Calculated properties

NH<sub>2</sub>/NH-terminated β-Si<sub>3</sub>N<sub>4</sub>(0001) (6.0 and 6.0 nm⁻², respectively), reaction N-Ta(NH2)2(NMe2)2* + NH3 → N-Ta(NH2)3(NMe2)* + HNMe2 (co-reactant's ligand exchange; following N-H* + Ta(NMe2)5 → N-Ta(NMe2)4* + HNMe2 and then N-Ta(NMe2)4* + NH3 → N-Ta(NH2)(NMe2)3* + HNMe2 and then N-Ta(NH2)(NMe2)3* + NH3 → N-Ta(NH2)2(NMe2)2* + HNMe2; the grafted Ta is bonded to one NH of the surface), computational cell spanning 1.50 nm^2; transition-state theory on r²SCAN+rVV10 (remark: this method missed its lab check on barriers); log10 of the rate constant of crossing the barrier in s⁻¹ (from the adsorbed state, 300 °C) 5.1; log10 of the rate constant of crossing the barrier in s⁻¹ (from the adsorbed state, 400 °C) 6.1
amorphous InGaZnO<sub>4</sub> with a surface OH density of 6.9 nm⁻², reaction O-SiH(NMe2)2* + H2O → O-SiH(NMe2)(OH)* + HNMe2 (co-reactant's ligand exchange; following O-H* + SiH(NMe2)3 → O-SiH(NMe2)2* + HNMe2; the grafted Si is bonded to one O of the surface), computational cell spanning 1.16 nm^2; transition-state theory on HSE06-D3(BJ)//r²SCAN+rVV10 (remark: r2SCAN+rVV10 missed its lab check on barriers; a higher saddle may lie on the way; one patch of a glass that a learned potential made); log10 of the rate constant of crossing the barrier in s⁻¹ (from the adsorbed state, 300 °C) 5.4; log10 of the rate constant of crossing the barrier in s⁻¹ (from the adsorbed state, 400 °C) 6.5
otherwise clean Ge(001)-(2×1) surface, reaction Ga(CH3)2* → GaCH3* + CH3* (decomposition of an adsorbed fragment; the group's CH3 moves to a surface Ge atom that is three or more bonds from its site, and its Ga atom bonds to a surface Ge atom that is bonded to its site) at neighbouring atoms of two dimers in one row (Ge-Ga(CH3)2 and Ge-CH3), 2.56 nm² simulation cell; transition-state theory on HSE06-D3(BJ)//r²SCAN+rVV10 (remark: r2SCAN+rVV10 missed its lab check on barriers; a lower path may exist; the surface rearranged as it relaxed); log10 of the rate constant of crossing the barrier in s⁻¹ (300 °C) 5.8; log10 of the rate constant of crossing the barrier in s⁻¹ (400 °C) 6.7; log10 of the rate constant of crossing the barrier in s⁻¹ (500 °C) 7.3
Si(111)-2×2, clean, adatom-terminated, reaction Si3H8(g) → Si2H5* + SiH3* (dissociative adsorption; Si2H5 goes to the Si adatom and SiH3 to the Si rest atom) at an adatom and the nearest rest atom (bare Si and bare Si), computational cell spanning 1.54 nm^2; transition-state theory on r²SCAN+rVV10 (remark: this method missed its lab check on barriers); log10 of the rate constant of crossing the barrier in s⁻¹ (from the adsorbed state, 800 °C) 9.9; log10 of the rate constant of crossing the barrier in s⁻¹ (from the adsorbed state, 1000 °C) 10.2
InF<sub>3</sub>(01-12) surface, ligand transfer F* + GaCl3 → Cl* + GaFCl2, which hands Cl to a top In atom (originally bonded to 6 F), in-plane supercell area: 1.17 nm2; transition-state theory on RPBE//r²SCAN+rVV10 (remark: r2SCAN+rVV10 missed its lab check on barriers; a higher saddle may lie on the way); log10 of the rate constant of crossing the barrier in s⁻¹ (from the adsorbed state, 150 °C) -1.2; log10 of the rate constant of crossing the barrier in s⁻¹ (from the adsorbed state, 250 °C) 1.2; log10 of the rate constant of crossing the barrier in s⁻¹ (from the adsorbed state, 350 °C) 2.9
otherwise adsorbate-free GaAs(110) slab with an applied in-plane strain of +3.0%, reaction H* + H* → H2(g) (recombinative desorption) at two bonded surface atoms (Ga-H and As-H), 1.44 nm² simulation cell; transition-state theory on HSE06-D3(BJ)//r²SCAN+rVV10 (remark: r2SCAN+rVV10 missed its lab check on barriers; a higher saddle may lie on the way); log10 of the rate constant of crossing the barrier in s⁻¹ (400 °C) 2.6; log10 of the rate constant of crossing the barrier in s⁻¹ (550 °C) 4.5; log10 of the rate constant of crossing the barrier in s⁻¹ (700 °C) 5.8
clean cobalt (0001) surface, reaction Br* + H* → HBr (ligand's removal by adsorbed hydrogen; following HBr → Br* + H*), 0.84 nm² simulation cell; transition-state theory on RPBE//r²SCAN+rVV10 (remark: not checked against measurements; a higher saddle may lie on the way; a lower path may exist); log10 of the rate constant of crossing the barrier in s⁻¹ (100 °C) -9.1; log10 of the rate constant of crossing the barrier in s⁻¹ (200 °C) -4.1; log10 of the rate constant of crossing the barrier in s⁻¹ (300 °C) -0.8; log10 of the rate constant of crossing the barrier in s⁻¹ (400 °C) 1.5
hydroxylated α-Al2O3(0001), with 15.3 bridging OH per nm², reaction O-AlMeCl* + H2O2 → O-AlCl(OMe)* + H2O (oxidant's insertion; following O-H* + AlMe2Cl → O-AlMeCl* + CH4; the grafted Al is bonded to one O and two OH of the surface), 1.37 nm² cell; transition-state theory on r²SCAN+rVV10 (remark: not checked against measurements; a structure isn't fully relaxed); log10 of the rate constant of crossing the barrier in s⁻¹ (from the adsorbed state, 300 °C) 8.4; log10 of the rate constant of crossing the barrier in s⁻¹ (from the adsorbed state, 400 °C) 9.1
α-cristobalite SiO<sub>2</sub>(101) with a single-silanol surface concentration of 4.9 × 10¹⁴ cm⁻², reaction O-SiMe2Cl* + H2O → O-SiMe2(OH)* + HCl (co-reactant's ligand exchange; following O-H* + SiMe2Cl2 → O-SiMe2Cl* + HCl; the grafted Si is bonded to one O of the surface), computational cell spanning 1.63 nm^2; transition-state theory on HSE06-D3(BJ)//r²SCAN+rVV10 with a CCSD(T) cluster correction (remark: r2SCAN+rVV10 missed its lab check on barriers; a higher saddle may lie on the way); log10 of the rate constant of crossing the barrier in s⁻¹ (from the adsorbed state, 300 °C) 0.8; log10 of the rate constant of crossing the barrier in s⁻¹ (from the adsorbed state, 400 °C) 2.3
zinc-blende ZnS(110) at full H<sub>2</sub>S coverage (one per top Zn), one third dissociatively adsorbed as SH and H, reaction S-H* + WF6 → S-WF5* + HF (first ligand exchange), 1.22 nm² simulation cell; transition-state theory on r²SCAN+rVV10 (remark: this method missed its lab check on barriers; the reference surface relaxed to a lower form); log10 of the rate constant of crossing the barrier in s⁻¹ (from the adsorbed state, 300 °C) 5.2; log10 of the rate constant of crossing the barrier in s⁻¹ (from the adsorbed state, 400 °C) 6.3
(2×1)-reconstructed Si<sub>0.5</sub>Ge<sub>0.5</sub>(100) surface with each dimer atom terminated by one chlorine atom, etch step (*Si)SiCl3 + *Ge-Cl → *Si-*Ge + SiCl4(g), where the two that stay were already bonded before the step (SiCl4 leaving, with a neighbour's Cl; once the site has reacted with 2 HCl), starting coordination of the Si site: 3 Cl at 2.04, 2.04, 2.04 Å + 1 Si at 2.38 Å, scissile bond 2.38 Å, A<sub>cell</sub> = 1.22 nm²; transition-state theory on HSE06-D3(BJ)//r²SCAN+rVV10 (remark: r2SCAN+rVV10 missed its lab check on barriers; includes the strain of a crowded layer; one random arrangement of the alloy); log10 of the rate constant of crossing the barrier in s⁻¹ (25 °C) -10.7; log10 of the rate constant of crossing the barrier in s⁻¹ (250 °C) -0.4; log10 of the rate constant of crossing the barrier in s⁻¹ (600 °C) 5.1
bare Rh(111), reaction Cl* + SiMe3* → SiMe3Cl (ligand's removal by a reducing agent's fragment; following SiMe3Cl → SiMe3* + Cl*; the grafted Si is bonded to one Rh of the surface), 0.99 nm² cell; transition-state theory on r²SCAN+rVV10 (remark: not checked against measurements; r2SCAN+rVV10's magnetism here may be an artefact; the products lie above the transition state); log10 of the rate constant of crossing the barrier in s⁻¹ (100 °C) -10.9; log10 of the rate constant of crossing the barrier in s⁻¹ (200 °C) -5.8; log10 of the rate constant of crossing the barrier in s⁻¹ (300 °C) -2.6; log10 of the rate constant of crossing the barrier in s⁻¹ (400 °C) -0.3
otherwise adsorbate-free GaSb(110) surface, reaction AsH2C(CH3)3(g) + Cl* → AsHC(CH3)3* + HCl(g) (exchange with a surface group; the molecule's H atom bonds to the surface group's Cl atom, and the rest of the molecule stays on the surface) at a surface Ga atom, co-adsorbed H on an adjacent Sb, slab supercell with 1.58 nm² surface area per side; transition-state theory on RPBE//r²SCAN+rVV10 (remark: not checked against measurements); log10 of the rate constant of crossing the barrier in s⁻¹ (from the adsorbed state, 400 °C) 5.6
hydroxylated β-Ga2O3(010), with 5.8 terminal OH and 5.8 bridging OH per nm², reaction O-GaCl2* + H2O → O-GaCl(OH)* + HCl (co-reactant's ligand exchange; following O-H* + GaCl3 → O-GaCl2* + HCl; the grafted Ga is bonded to one O and two OH of the surface), 1.37 nm² cell; transition-state theory on r²SCAN+rVV10 (remark: this method missed its lab check on barriers; the barrier may be largely the molecule's release from another site; the saddle may be that of another motion); log10 of the rate constant of crossing the barrier in s⁻¹ (from the adsorbed state, 400 °C) 2.9
Ru(10-10) with a terrace O coverage of 1.1 nm⁻², etch step *RuO2 + *O → RuO3(g) (the Ru is an adatom, and takes O from the terrace), in-plane supercell area: 0.92 nm2; transition-state theory on rev-vdW-DF2//r²SCAN+rVV10 (remark: not checked against measurements; a higher saddle may lie on the way; its electronic state is in doubt; r2SCAN+rVV10's magnetism here may be an artefact; the products lie above the transition state; the saddle may be that of another motion); log10 of the rate constant of crossing the barrier in s⁻¹ (25 °C) 1.9; log10 of the rate constant of crossing the barrier in s⁻¹ (250 °C) 6.6; log10 of the rate constant of crossing the barrier in s⁻¹ (600 °C) 9.1
NH<sub>2</sub>/OH/NH-terminated a-Si<sub>2</sub>N<sub>2</sub>O (1.7, 3.4 and 3.4 groups/nm², respectively), etch step (*NH)(*O)SiF2 + HF(g) + HF(g) → (*O)SiF3···*NH2 + HF(g) (HF adding across the Si-N back bond, with a second HF as the proton's relay; once the site has reacted with 1 HF), initial-state bond distances at the Si site: 1.58 and 1.60 Å to F, 1.62 Å to O, 1.68 Å to N, surface cell of 1.18 nm²; transition-state theory on HSE06-D3(BJ)//r²SCAN+rVV10 (remark: r2SCAN+rVV10 missed its lab check on barriers; a higher saddle may lie on the way; a proton is already shared or passed in the adsorbed state; its edge-sharing tetrahedra may be unusually reactive; one patch of a glass that a learned potential made; one site of one small amorphous model; the surface is metastable, as it has a lower form); log10 of the rate constant of crossing the barrier in s⁻¹ (from the adsorbed state, 25 °C) -11.8; log10 of the rate constant of crossing the barrier in s⁻¹ (from the adsorbed state, 250 °C) -1.5; log10 of the rate constant of crossing the barrier in s⁻¹ (from the adsorbed state, 600 °C) 3.9